Calculated properties

The (100) surface of Sc2V3O8 (space group C2/m) (5.0 Å film) was studied in r2SCAN meta-GGA, where its largest local spin magnetic moment μ_spin equals 1.360 μ_B.
Se substituting for Ga in hexagonal YGaO3 (space group No. 185) (1 in 6) was studied in HLE17 (remark: doubtful: differences from other cells or methods may come from unequal k-meshes, smearings or other settings), where its largest local spin magnetic moment μ_spin equals 0.482 μ_B.
A neutral Sc monovacancy (site 2 of 2) in Sc2GaAl2N5 (space group No. 160) (40-atom cell) was studied in optB88-vdW, where its largest local spin magnetic moment μ_spin equals 0.126 μ_B.
Within r2SCAN meta-GGA, the (010) surface of Co2P2O7 (space group P21/c) (9.7 Å film) (remark: not the ground state) is found to have a largest local spin magnetic moment μ_spin of 2.648 μ_B.
FeAlO4 (space group No. 109) was studied in HSEsol (remark: not the ground state), where its largest local spin magnetic moment μ_spin equals 2.526 μ_B.
Within DFT (PBEsol), a (010) slab of IrF4 (iridium tetrafluoride) (space group No. 43) (14.3 Å film) is found to have a largest local spin magnetic moment μ_spin of 1.323 μ_B.
Within SCAN0, Bi substituting for S in Rb3KS2 (space group No. 115) (1 in 8) (remark: doubtful: differences from other cells or methods may come from unequal k-meshes, smearings or other settings) is found to have a largest local spin magnetic moment μ_spin of 0.354 μ_B.
A (100) thin film of Sr2NiO3Cl (about 8 Å thick) was studied in optPBE-vdW, where its largest local spin magnetic moment μ_spin equals 0.795 μ_B.
Within SCAN+rVV10, N substituting for O (2-fold site) in Ag3AsO4 (space group P-1) (1 in 16) is found to have a largest local spin magnetic moment μ_spin of 0.214 μ_B.
Ba2UCoO6 (space group No. 225) was studied in OFR2, where its largest local spin magnetic moment μ_spin equals 1.053 μ_B.
Within r2SCAN+D3(BJ), Ti substituting for La in rhombohedral lanthanum aluminate (1 in 8) (remark: doubtful: the run may have ended in a false, metastable or unconverged electronic or spin state) is found to have a largest local spin magnetic moment μ_spin of 0.822 μ_B.
Within PBEsol+SOC, Zn substituting for Al in inverse perovskite Ce3AlC (1 in 8) is found to have a largest local spin magnetic moment μ_spin of 0.267 μ_B and a maximum magnitude of the site-projected orbital moment of 0.135 μ_B.